First-principles data

TaN [#189], Ti diffusing by the vacancy mechanism, replacing tantalum, with a tantalum-site vacancy as its partner | DFT (r2SCAN) (remark: this method missed its lab check; may not be converged with the cell's size) | activation energy of diffusion at a fixed vacancy concentration 4.06 eV